1. Sb2O2S (C2/c): GGA-PBEsol hole mass (harmonic mean over directions) 1.068 m_e
2. CsVSe2 (C2/c): PBEsol+DMFT largest lasting moment of a d shell in the paramagnet 1.367 μB, largest instantaneous moment of a d shell 2.169 μB, mass enhancement of the quasiparticles 3.163
3. Sb4Te4SeS (P2/m): HSE06 calculated smallest direct gap 0.395 eV
4. Si6CSn2Ge3 (C2), +1.6% biaxial strain in the (001) plane, other dimensions held: HISS calculated smallest direct gap 0.735 eV, energy relative to the unstrained cell 7.371 meV/atom, mean in-plane stress, positive in tension 3.516 GPa
5. YZrF6 (Fm-3m): GGA-PBEsol (remark: without LO-TO splitting) highest zone-center phonon frequency 533 cm-1
6. Zr2SnS6 (C2/m): rVV10 formation energy -1.27 eV/atom
7. TiMoZn4 (F-43m): SevenNet-0 (machine-learned potential) (remark: without LO-TO splitting) highest zone-center phonon frequency 321 cm-1
8. orthorhombic LiAuCa (Imm2): r²SCAN lowest optical phonon at the zone centre (negative if imaginary) 52.66 cm⁻¹